monoclinic Al₂ScB₃N₆ (Cm), tin on the aluminum site (SnAl) (site 2 of 2), 1/6 substitution; r²SCAN; ΔE_sub: 6.40 eV
orthorhombic Cu₃Ni (Pmmn); MACE-MPA-0 (machine-learned potential); ΔE_f: 0.02 eV/atom
orthorhombic Mo₃Ta₁₃ (Amm2), neutral vacancy on the molybdenum sublattice (VMo) (next to 1 Mo and 7 Ta), supercell of 32 atoms; r²SCAN; mean outward NN displacement Δr around the defect: -0.076 angstrom; maximum host-atom displacement Δr_max: 0.112 angstrom
gamma-nickel, substitutional antimony impurity (SbNi), 1/27 substitution; LDA; density of states within about 0.4 eV of the Fermi energy: 1.503 states/eV per atom; spin polarization near E_F: -50.46 %; largest atomic spin magnetic moment: 0.622 μ_B
hexagonal NiCaSi₂ (P6₃/mmc), (11-20) face, film thickness 9.6 Å; HISS; work function Φ: 4.09 eV
monoclinic AuAgCoY₈ (Cm); vdW-DF2; density of states within about 0.4 eV of the Fermi energy: 1.012 states/eV per atom
Ti6GeSi2 (P-62m), (10-10) surface, 17.8 Å film; GGA-PBEsol; specific surface energy: 2.57 J m⁻²
MnNi3Sn8 (P422); MACE-MPA-0 (machine-learned potential); atomic volume: 19.7 Å³/atom
hexagonal SnPdAg₂ (P-6m2), (11-20) face, film thickness 7.5 Å; GGA-PBEsol; work function Φ: 4.42 eV
orthorhombic Mo₂TaBC (Pmc2₁); rev-vdW-DF2; density of states within about 0.4 eV of the Fermi energy: 0.513 states/eV per atom
hexagonal Cu₃Pd₃Cr (P6₃/m), (0001) face, film thickness 8.8 Å; PET-OMat-S (machine-learned potential) (remark: not the ground state); specific surface energy: 1.33 J m⁻²
orthorhombic Al₃PtRu₂ (Cmmm), neutral vacancy on the ruthenium sublattice (VRu), 24-site supercell, all Δμ = 0 relative to the elemental phases; PET-OMat-S (machine-learned potential); defect formation enthalpy ΔH_f: 2.01 eV
monoclinic Ga₂Mg₃GeO₈ (Cm), neutral vacancy on the oxygen sublattice (VO) (site 4 of 8), 28-site supercell, all Δμ = 0 relative to the elemental phases; r²SCAN+D3(BJ)-ATM; defect formation enthalpy ΔH_f: 6.11 eV
IrRh2Pt (P4/mmm), Au substituting for Rh, 1 in 16; r²SCAN; density of states within about 0.4 eV of the Fermi energy: 1.179 states/eV per atom
GaB2P3 (P3m1); SCAN+rVV10; calculated E_gap (HOMO-LUMO): 0.026 eV
monoclinic V₂Mo₂S₃Se₅ (Pm); r²SCAN+D3(BJ); density of states within about 0.4 eV of the Fermi energy: 0.491 states/eV per atom
monoclinic Cu₃Co (C2/m), (010) face, film thickness 7.4 Å; r²SCAN; specific surface energy: 1.97 J m⁻²
Hf5Mn4Ga (P4/mmm); GGA-PBEsol (remark: without LO-TO splitting); highest phonon wavenumber at q = 0 (without LO–TO splitting): 218 cm⁻¹
tetragonal BiLa₂O₂ (I4/mmm), rhodium on the bismuth site (RhBi), 1/5 substitution; HSEsol; density of states within about 0.4 eV of the Fermi energy: 0.148 states/eV per atom
tetragonal PtZr₂Ge₂ (P4/mbm), (100) face, film thickness 13.1 Å; optB88-vdW; density of states within about 0.2 eV of the Fermi energy: 0.566 states/eV per atom
rhombohedral MgCaP₂Te₆ (R3); HSE06+D3; crystallographic density D_x: 4.642 g cm⁻³; mean NN distance: 2.526 angstrom; unit-cell parameter a: 7.117 angstrom; c lattice constant: 21.82 angstrom; average distance between each Te atom and its closest neighbour: 2.442 angstrom
monoclinic Ga₂In₃PAs₄ (Cm), neutral antisite gallium on the arsenic sublattice (GaAs) (site 4 of 4), supercell of 30 atoms; LDA; calculated E_gap (HOMO-LUMO): 0.000 eV
monoclinic CrLiBr₄ (P2/m), 2D sheet, 1 monolayer; rVV10; energy of cleavage: 0.29 J m⁻²
cubic SnNbK₂O₆ (Fm-3m), neutral vacancy on the tin sublattice (VSn), supercell of 40 atoms; HSEsol; density of states within about 0.4 eV of the Fermi energy: 0.218 states/eV per atom
trigonal VTi₃C₂Sb₂ (P3m1), (11-20) face, film thickness 8.0 Å; LDA; work function Φ: 4.33 eV
monoclinic FeSb₄ (C2), platinum on the iron site (PtFe), 1/6 substitution; HSE; calculated maximum bandgap in the neighbourhood of the Fermi energy: 0.701 eV; calculated E_gap (HOMO-LUMO): 0.000 eV
orthorhombic Al₄GaAsSb₄ (Imm2); vdW-DF3-opt2 (remark: doubtful: it includes the strain energy of another functional's geometry); ΔE_f: -0.21 eV/atom
orthorhombic Ta₄VTiHf₂Ge₄ (Amm2); BEEF-vdW; calculated band gap: 0.00 eV
Pd3Te3Se (Cm); PET-MAD-S 1.6 (machine-learned potential) (remark: doubtful: it includes the strain energy of another functional's geometry); formation energy referenced to the R-3m phases of Pd₃Te₄ and Pd₃Se₄: 1.784 meV/atom
orthorhombic MoWSSe₃ (Pmc2₁); MACE-MPA-0+D3(BJ) (machine-learned potential); ΔE_f: -0.72 eV/atom
monoclinic GaIn₃P₂Sb₂ (Pm); r²SCAN; density of states within about 0.4 eV of the Fermi energy: 0.081 states/eV per atom
rhombohedral Cr₃WHf₂ (R-3m), neutral antisite chromium on the hafnium sublattice (CrHf), supercell of 24 atoms; r²SCAN (remark: doubtful); mean outward NN displacement Δr around the defect: -0.011 angstrom; maximum host-atom displacement Δr_max: 0.041 angstrom